Computed values

MoTe2 (P63mc), ultrathin sheet, 3 layers; r2SCAN+rVV10; energy of cleavage 0.4 J/m²
SrCuBiS3 (P21/m), (010) surface plane, 3.9 Å film; HSE; computed lowest direct band-gap energy E_dir 2.479 eV
Ni3InBi (P-6m2); LDA (remark: doubtful: it includes the strain energy of another functional's geometry); formation energy per atom 0.1 eV/atom
LaY2ScO6 (Cm), (010) surface plane, 7.4 Å film; GGA-PBEsol; electron affinity χ 1.4 eV
Ba3Zn2Ge2 (Immm); SOGGA; near-Fermi-level density of states (DOS, window half-width ≈ 0.4 eV) 0.648 states/eV per atom
Ti4SbN2S (P-6m2), C_i^{0} center, 32-atom cell; HSE; near-Fermi-level density of states (DOS, window half-width ≈ 0.4 eV) 0.320 states/eV per atom
L12 MnPt3, (311) surface plane, 7.0 Å film; HSE; computed energy gap 0.0 eV
Pb4CdS3Se2 (R3m), (11-20) surface plane, 4.2 Å film; HSE; valence band maximum below the vacuum level 5.4 eV
Ba2PrSbO6 (R-3); SCAN+rVV10; magnetization M 0.2 Bohr magnetons per atom
LaTaN2O (Fmmm); GGA-PBEsol; hole eff. mass (directional harmonic avg.) 0.296 m_e; median optical transition energy 3.779 eV
CaZn4Al2 (I4/mmm), N_i^{0} center, 28-atom cell; vdW-DF-cx; near-Fermi-level density of states (DOS, window half-width ≈ 0.4 eV) 0.332 states/eV per atom
ordered Zr0.5Ti0.5AsTe0.75Se0.25 (C2); r²SCAN; formation energy per atom -0.9 eV/atom